Simulation summary

Within r2SCAN+rVV10, a (0001) slab of hexagonal Bi2Ge2Te5 (No. 164) is found to have a surface energy per unit area of 0.1 J/m2. A (0001) slab of Zr3Al3C5 (No. 194) was studied in r2SCAN meta-GGA, where its surface energy per unit area equals 1.8 J/m2. A (11-1) slab of RbAg2CuTe2 (No. 12) was studied in r2SCAN+rVV10, where its surface energy per unit area equals 0.5 J/m2. The (100) surface of AgZnInTe3 (C2221) was studied in r2SCAN meta-GGA, where its surface energy per unit area equals 0.3 J/m2. Within RPBE, the (001) surface of Pd5B (P21/c) is found to have a surface energy per unit area of 1.2 J/m2. Within r2SCAN+rVV10, a (11-20) slab of TiTa3O6 (No. 148) is found to have a surface energy per unit area of 1.5 J/m2. A (010) slab of Mg3PdAl4(HPO4)4(PO4)4·8H2O (No. 1) was studied in r2SCAN meta-GGA, where its surface energy per unit area equals 0.5 J/m2. Within r2SCAN meta-GGA, a (010) slab of ScNiCu (No. 63) (spin-restricted) is found to have a surface energy per unit area of 1.8 J/m2.